Within r2SCAN, the (331) face of Ra2TiSnO6 (Fm-3m) is found to have a surface energy of 1.37 J/m2.

Within r2SCAN+rVV10, the (10-11) surface of NaSiN (R3m) (remark: perhaps lowered by a distortion) is found to have a surface energy of 0.84 J/m2.

The (010) face of Cs3AlSb2 (P2_1/c) was studied in r2SCAN+rVV10 (remark: perhaps lowered by a distortion), where its surface energy equals 0.30 J/m2.

The (001) face of La2YMg2 (I4/mmm) was studied in r2SCAN, where its surface energy equals 0.79 J/m2.

Within r2SCAN, the (210) face of SiC (Pa-3) is found to have a surface energy of 2.01 J/m2. Experimentally, SiC (hexagonal, P63mc) has a mean surface energy of 3 J/m².

Within r2SCAN, the (11-20) surface of YMgSi (P63/mmc) is found to have a surface energy of 1.11 J/m2.

The (100) face of MgAl2Ta2O9 (Cc) was studied in r2SCAN (remark: may be polar), where its surface energy equals 1.46 J/m2.

The (111) face of Ag3In8Ga (I4/mmm) was studied in r2SCAN, where its surface energy equals 0.60 J/m2.

The (010) face of Ag2GeTe3 (Cc) was studied in r2SCAN+rVV10, where its surface energy equals 0.39 J/m2.

The (13-3) surface of Sc8Hf3TaN12 (C2/m) was studied in r2SCAN, where its surface energy equals 1.53 J/m2.

The (111) face of Ca3GaN (Pm-3m) was studied in r2SCAN, where its surface energy equals 0.80 J/m2.

Within r2SCAN, the (001) face of AgCuO2 (P2_1/c) is found to have a surface energy of 1.13 J/m2.

The (310) face of NO2F (Cmc2_1) was studied in r2SCAN+rVV10, where its surface energy equals 0.11 J/m2.

The (150) face of Sn3Ge5Si2O20 (P2) was studied in r2SCAN, where its surface energy equals 1.37 J/m2.

Within r2SCAN, the (31-4) face of Na4ZnO3 (Cc) (remark: may be polar) is found to have a surface energy of 0.65 J/m2.

The (10-10) surface of AcIn3 (P63/mmc) was studied in r2SCAN+rVV10, where its surface energy equals 0.89 J/m2.